DFT (r2SCAN) gives orthorhombic Pd$_{5}$AgAu$_{2}$ [Pbam] an interband ε2 (0.5 eV) of 73, an interband ε2 (0.75 eV) of 43, an interband ε2 (1 eV) of 35, an interband ε2 (1.25 eV) of 29, an interband ε2 (1.5 eV) of 23 and an interband ε2 (2 eV) of 16.
DFT (r2SCAN) gives hexagonal GdPtP [P$\bar{6}$m2] an interband ε2 (3 eV) of 12 and an interband ε2 (5 eV) of 9.1.
DFT (r2SCAN) gives La2NiGe3 [P6/mmm] an interband ε2 (0.5 eV) of 25, an interband ε2 (0.75 eV) of 14, an interband ε2 (1 eV) of 18, an interband ε2 (1.25 eV) of 21, an interband ε2 (1.5 eV) of 31 and an interband ε2 (2 eV) of 20.
DFT (r2SCAN) predicts that cubic Rb$_{4}$NaMg$_{3}$F$_{12}$ [Im$\bar{3}$m] has an interband ε2 (3 eV) of 0.00 and an interband ε2 (5 eV) of 0.00.
DFT (r2SCAN) predicts that triclinic ordered Hg$_{0.5}$Zn$_{0.5}$F$_{3}$ [P$\bar{1}$] has an interband ε2 (3 eV) of 2.6 and an interband ε2 (5 eV) of 1.1.
DFT (r2SCAN) predicts that SrYPt2As2 [P63/mmc] has an interband ε2 (3 eV) of 6.1 and an interband ε2 (5 eV) of 7.5.
DFT (r2SCAN) predicts that rhombohedral Mg$_{4}$Pd$_{3}$ [R$\bar{3}$] has an interband ε2 (0.5 eV) of 132, an interband ε2 (0.75 eV) of 35, an interband ε2 (1 eV) of 14, an interband ε2 (1.25 eV) of 7.3, an interband ε2 (1.5 eV) of 4.5 and an interband ε2 (2 eV) of 4.4.
DFT (r2SCAN) predicts that hexagonal ScNiIn [P$\bar{6}$2m] has an interband ε2 (3 eV) of 14 and an interband ε2 (5 eV) of 5.9.